Calculated properties

compound; system; method; remark; result
N₂O* dissociation to N₂* and O* on the Ir(111) surface at a Cp precoverage of 1.9 nm⁻²; 1.61 nm² cell; harmonic transition-state theory on optB88-vdW//rev-vdW-DF2; "the same calculation in rev-vdW-DF2 missed its lab check on clean surfaces' barriers; the layer rearranges into a lower form than its reference; the layer has a lower arrangement that the search missed; counts from the reactant's rearranged layer; the top may be too high, as its layer is in a higher form than the reactant's"; "log₁₀ of the forward rate constant kf (s⁻¹) at 200 °C 12.2; log₁₀ of the forward rate constant kf (s⁻¹) at 300 °C 12.4; log₁₀ of the forward rate constant kf (s⁻¹) at 400 °C 12.5"
HI* dissociation step to H* + I* on RhAl(110), Al/Rh termination, 7.9 P per nm² precoverage; 1.01 nm² cell; RPBE//rev-vdW-DF2; "the layer has a lower arrangement that the search missed; the search may have missed a lower arrangement of the layer; no saddle, as the path falls straight to the products; a reactant or product has no intact minimum"; barrier along the proposed path, relative to the gas-phase reactant 0.09 eV
reaction in water of the H₂F₃⁻ anion with the silicon nitride model compound Si(NH₂)F₂-N(SiH₃)₂ to break the Si–N bond; 3 further explicit waters, etchant at 1 mol/L, associative path; r2SCAN-D4/SMD//B3LYP-D4; "this method missed its lab check; in ωB97M-V/SMD it lies below a neighboring minimum, so is no barrier from that side"; ΔG(TS2, 2 H transfers) vs. separated reactants at 25 °C -17.4 kJ mol⁻¹
CH₃CH₂OH(ads) → CH₃CH₂O(ads) + H(ads) on Mo(110) at a PhEt precoverage of 1.7 nm⁻²; 1.75 nm² cell, PhEt: ethylbenzene; harmonic transition-state theory on RPBE//rev-vdW-DF2; the search may have missed a lower arrangement of the layer; log10 of the reverse rate constant in s⁻¹ at 300 °C, per site at unit coverages -0.8
Y₃Al₅O₁₂ garnet; lithium atom occupying an yttrium lattice site (LiY); r2SCAN with HSE06 band edges + a polaron self-interaction correction; such peaks were too low in GaN; emission peak energy for radiative electron capture in charge state -1 2.74 eV
elementary step Zr(CH₃)Cl₃* → ZrCl₃* + CH₃* on the Al-terminated D0₂₃-ZrAl₃(110) slab; -; r2SCAN+rVV10//rev-vdW-DF2; this method puts whole depositions too far uphill; reaction energy relative to isolated adsorbed species, without coadsorbate interactions 0.61 eV
amorphous InGaZnO4; "O atom (bonded to 1 In, 1 Ga and 1 Zn; 3.28 Å from the defect) at interstitial H (charge -1; as a hydroxyl; nearest metals Ga at 2.6 Å, Ga at 2.7 Å, In at 2.9 Å, Ga at 3.0 Å and Ga at 3.4 Å)"; HSE06 on r2SCAN geometries; "such values missed their lab check; a learned potential made the glass; metals trap two of the electrons, and in HSE06 such forms are almost never as stable as charge +1; includes a lasting rearrangement of the glass"; C_Q (e²qQ/h) of ¹⁷O 5.71 MHz
gaseous TeCl(NHMe); name: chloro(methylamido)tellurium; binary-encounter-Bethe (BEB) theory on G0W0 levels//ωB97X-D3(BJ); not checked against measurements; electron kinetic energy at the ionisation cross-section peak (E_peak) 64 eV
hydroxylated monoclinic HfO2(-111), with 2.3 terminal OH and 2.3 bridging OH per nm²; "C atom (bonded to 3 H and O; C-O 1.43 Å; one of 3 alike) of intact adsorbed Ti(OMe)4, coverage 0.76 per nm²"; r2SCAN ΔSCF on r2SCAN+rVV10 geometries; "not checked against measurements; a bond of the surface opens"; "core-level C 1s binding-energy shift (relative to C bonded to 3 H and O in gaseous Ti(OMe)4) -0.12 eV; initial-state part of the C 1s shift (relative to C bonded to 3 H and O in gaseous Ti(OMe)4) 1.02 eV; final-state (screening) part of the C 1s shift (relative to C bonded to 3 H and O in gaseous Ti(OMe)4) -1.14 eV"
the first intermediate in the aqueous cleavage of the Ge-Si bond of Ge(SiH3)(OH)F-SiH3 (a cluster model of SiGe) by HF2⁻; "3 further explicit waters, etchant at 1 mol/L, associative path; at this point: adduct"; B3LYP-D4/C-PCM; -; internuclear distance of the scissile Ge–Si bond to the leaving group 2.398 Å
reaction Rh(C2H4)2(acac)* → Rh(C2H4)(acac)* + C2H4* on Rh(111) precovered with 1.3 acac per nm²; 1.57 nm² cell, acac: acetylacetonate; harmonic transition-state theory on r2SCAN+rVV10//rev-vdW-DF2; "the same calculation in rev-vdW-DF2 missed its lab check on clean surfaces' barriers; DFT didn't follow the whole path; the slab's lower magnetic state isn't used; may be too fast, as any rise to the separated fragments isn't counted"; "log₁₀ of the forward rate constant kf (s⁻¹) at 200 °C 6.5; log₁₀ of the forward rate constant kf (s⁻¹) at 300 °C 7.7; log₁₀ of the forward rate constant kf (s⁻¹) at 400 °C 8.5; log10 of the reactive sticking coefficient at 300 °C, neglecting site blocking by the layer 0.0"
bare C54-phase TiSi₂(001); C atom (bonded to 4 C) of intact adsorbed dicobalt hexacarbonyl tert-butylacetylene, coverage 0.64 per nm²; PBEsol ΔSCF on r2SCAN+rVV10 geometries; "its lab check passed, but had no case like this; the thin slab distorts; the surface is metastable, as it has a lower form; partly dissociated, with a bond stretched by over 18%; a charge-transfer final state, so the main line may lie higher"; BE(C 1s) relative to the Fermi edge with single-line experimental calibration 285.30 eV